Simulation summary

| crystal | space group | functional | energy of formation [eV/atom] |
|---|---|---|---|
| Cd3MgS2Te2 | Pmm2 | r²SCAN | -0.81 |